First-principles data

OH-terminated amorphous HfO₂ (6.7 OH nm⁻²), reaction [C6H5FN]* + HfCl4 → Cl* + [C6H5FN]HfCl3 at a full inhibitor layer of FC6H4NH2 (bound by FC6H4NH2 + OH* → C6H5NF* + H2O; 3.3 per nm²), less one molecule per cell,, 1.19 nm² surface unit cell by HSE06-D3(BJ)//r2SCAN+rVV10 (remark: not checked against measurements; in the adsorbed product the ligand only bridges to the surface; one patch of a glass that a learned potential made) -> final-state energy with products adsorbed, relative to reactants at infinite separation -1.80 eV
pristine W(110), reaction AlMe3 → AlMe2* + Me* (AlMe3 = trimethylaluminium) at a full inhibitor layer of aniline (bound by aniline → C6H6N* + ½ H2; 2.7 per nm²), less one molecule per cell,, cell footprint 1.48 nm², gas pressure set to 10 Pa by transition-state theory on rev-vdW-DF2//r2SCAN+rVV10 (remark: not checked against measurements; with estimated vibrations) -> Arrhenius activation energy of the surface reaction starting from the adsorbed state at 250 °C 0.13 eV, base-10 logarithm of the unimolecular rate constant from the adsorbed state in s⁻¹ at 250 °C 11.8, decadic logarithm of the reverse reaction rate constant, k in s⁻¹, at 250 °C 9.7, log₁₀ of the forward reaction rate per surface site (s⁻¹) at 250 °C, back reaction ignored 4.4
hydroxylated SiO₂(101) in the α-cristobalite phase with 4.9 single (Q³) silanol sites per nm², reaction O-H* + Ru(tmm)(CO)3 → O-Ru(CO)3(tmm·H)* (Ru(tmm)(CO)3 = tricarbonyl(trimethylenemethane)ruthenium) at a full inhibitor layer of (dimethylamino)trimethylsilane (bound by SiMe3(NMe2) + H* → SiC3H9* + C2H7N; 2.5 per nm²), less one molecule per cell,, cell footprint 1.63 nm², gas pressure set to 10 Pa by transition-state theory on rev-vdW-DF2//r2SCAN+rVV10 (remark: not checked against measurements; the product can fall back, so it assumes a further step that takes 1 s; with estimated vibrations) -> lg(r_net / s⁻¹) per site, competing pathways excluded, T = 150 °C -10.1, lg(r_net / s⁻¹) per site, competing pathways excluded, T = 250 °C -10.8, lg(r_net / s⁻¹) per site, competing pathways excluded, T = 350 °C -11.3
pristine Ru(0001), reaction C8H18O3P* → C8H17* + HO3P* at a full inhibitor layer of octylphosphonic acid (bound by OctPO3H2 → PC8H18O3* + ½ H2; 5.7 per nm²), 1.57 nm² surface unit cell by transition-state theory on rev-vdW-DF2//r2SCAN+rVV10 (remark: r2SCAN+rVV10 missed its lab check on layers' densities and losses; a product that is written as adsorbed lies loose; faster ways of decomposing weren't searched; the product can fall back, so it assumes a further step that takes 1 s; the products may lie far above their lowest places; with estimated vibrations) -> lg(r_net / s⁻¹) per site, competing pathways excluded, T = 150 °C -20.8, lg(r_net / s⁻¹) per site, competing pathways excluded, T = 250 °C -14.3, lg(r_net / s⁻¹) per site, competing pathways excluded, T = 350 °C -11.0, lg(r_net / s⁻¹) per site, competing pathways excluded, T = 450 °C -9.4
bare TiN(100), reaction [C8H17S]* + Ru(EtCp)2 → EtCp* + [C8H17S]Ru(EtCp) (Ru(EtCp)2 = bis(ethylcyclopentadienyl)ruthenium) at a full inhibitor layer of 1-octanethiol (bound by OctSH → C8H17S* + ½ H2; 5.6 per nm²), less one molecule per cell,, 1.78 nm² cell, gas at 10 Pa by transition-state theory on optB88-vdW//r2SCAN+rVV10 (remark: not checked against measurements; from a constrained structure, not a true saddle; the reference layer relaxed to a lower form; with estimated vibrations) -> base-10 logarithm of the unimolecular rate constant from the adsorbed state in s⁻¹ at 250 °C -63.5
bare Cu(111), reaction C3H7O* + H2 → iPrOH + H* at a full inhibitor layer of isopropanol (bound by iPrOH → C3H7O* + ½ H2; 3.4 per nm²), 1.48 nm² cell, gas at 10 Pa by transition-state theory on rev-vdW-DF2//r2SCAN+rVV10 (remark: r2SCAN+rVV10 missed its lab check on layers' densities and losses) -> lg(r_net / s⁻¹) per site, competing pathways excluded, T = 150 °C -3.2, lg(r_net / s⁻¹) per site, competing pathways excluded, T = 250 °C -2.0, lg(r_net / s⁻¹) per site, competing pathways excluded, T = 350 °C -1.3, lg(r_net / s⁻¹) per site, competing pathways excluded, T = 450 °C -0.7